Computed values

With rev-vdW-DF2, we obtain for the reaction SiI2CH3* → CH3* + SiI2* on Si-terminated TaSi2(10-12) a carbon-silicon distance in the activated complex (bond being broken) of 2.23 Å, a magnitude of the imaginary frequency at the transition state in the rigid-slab approximation of 195 1/cm, a Q_ads^TS (Bader, net) of -0.49 e and a change in forward activation energy on including zero-point energy of -0.03 eV.